Within PBEsol+U, Mg2GdLi [I4/mmm] (on the lattice of Mg2GdAg) is found to have a net spin moment of 0.00 Bohr magnetons per atom.